{"compound": "Sc₃IrGa₃", "space_group": "C2/m", "system": "Al_Ga defect (next to 1 Ga and 3 Ir), 1 in every 18 substituted", "method": "HSE06", "remark": "doubtful: the cells may differ in a second way, such as a distortion that only some of them made, so their differences needn't come from the stated change", "ΔE_sub [eV]": -0.3}
{"compound": "Ti₂MoSi₂", "space_group": "P4/mbm", "system": "Cr_Mo defect, 1 in every 6 substituted", "method": "MACE-MPA-0 (machine-learned potential)", "ΔE_sub [eV]": 0.7}
{"compound": "chalcopyrite AgAlTe2", "system": "Bi substituting for Al, 1 in 8", "method": "r²SCAN+rVV10", "ΔE_sub [eV]": 1.8}
{"compound": "MgBiO₃", "space_group": "R3", "system": "Ca_Mg defect (site 1 of 2), 1 in every 8 substituted", "method": "r²SCAN+D3(BJ)-ATM", "ΔE_sub [eV]": -1.1}
{"compound": "Au₃In₄Bi₃", "space_group": "P3m1", "system": "Zn_Au defect (next to 3 Au and 4 In), 1 in every 9 substituted", "method": "AM05", "remark": "doubtful: it includes the strain energy of another functional's geometry", "ΔE_sub [eV]": 0.2}
{"compound": "MgLaSn", "space_group": "P6₃/mmc", "system": "Ag_Mg defect, 1 in every 12 substituted", "method": "SevenNet-0 (machine-learned potential)", "ΔE_sub [eV]": -0.3}
{"compound": "Sr₃Ag₁₁", "space_group": "C2/m", "system": "La_Sr defect (16-fold site), 1 in every 6 substituted", "method": "PBEsol", "ΔE_sub [eV]": -0.2}
{"compound": "YUO4", "space_group": "I41/amd", "system": "Pa substituting for U, 1 in 4", "method": "r2SCAN", "remark": "doubtful: it includes the strain energy of another functional's geometry", "ΔE_sub [eV]": -1.6}
{"compound": "Ti₂TaRu₄Al", "space_group": "R3m", "system": "Nb_Ta defect, 1 in every 4 substituted", "method": "BEEF-vdW", "remark": "doubtful: it includes the strain energy of another functional's geometry", "ΔE_sub [eV]": 0.3}
{"compound": "KNa₂BO₃", "space_group": "Pmmn", "system": "Ag_Na defect, 1 in every 8 substituted", "method": "LDA", "remark": "doubtful: it includes the strain energy of another functional's geometry", "ΔE_sub [eV]": 3.1}
{"compound": "MgPt₂Ga", "space_group": "P4/mmm", "system": "Ni_Pt defect, 1 in every 16 substituted", "method": "HSE06", "ΔE_sub [eV]": 1.1}
{"compound": "K₃ScCl₆", "space_group": "R-3", "system": "Y_Sc defect, 1 in every 4 substituted", "method": "LDA", "remark": "doubtful: it includes the strain energy of another functional's geometry", "ΔE_sub [eV]": -0.4}